First-principles data

Q: What does HISS give for an O vacancy near the interface of SiO2 on Si0.75Ge0.25(001) at the in-plane lattice constant of Si (2.0 Å into the amorphous SiO2 from interface 1, total charge 0, reaction: Si-Si + HCl → Si-Cl + H-Si) (remark: one path at one site in one model; may include a change elsewhere in the stack; not checked against measurements)?
A: The energy of the initial state relative to the neutral site alone and HCl in the gas is 0.86 eV, the energy of the transition state relative to the neutral site alone and HCl in the gas is 2.00 eV and the energy of the final state relative to the neutral site alone and HCl in the gas is -0.75 eV.

Task: estimate the RPBE result for oxygen vacancy near the interface of germanium (001) with GeO2 (0.6 Å into the amorphous GeO2 from interface 1, total charge 0, reaction: among the atoms of Ge-Ge + HCl, a step that breaks Ge-Ge and O-H and forms Ge-Cl, Ge-O, Ge-H and Ge-O) (remark: one path at one site in one model; may include a change elsewhere in the stack; not checked against measurements).
Answer: energy of the initial state relative to the neutral site alone and HCl in the gas 1.49 eV and energy of the final state relative to the neutral site alone and HCl in the gas 0.11 eV